With DFT (r2SCAN), we obtain for the (1 1 3) surface of NbZn₂Ga (P4₂/mmc) a surface formation energy of 1.9 J/m^2.
With Boltzmann equation in r2SCAN, we obtain for TlIn(PO₄)F (Pna2₁) (temperature: 300) a mode-averaged phonon linewidth normalized by frequency at 300 K with the r2SCAN meta-GGA of 5.8 % and a relative coherence contribution to the lattice thermal conductivity at 300 K (r2SCAN) of 74 %.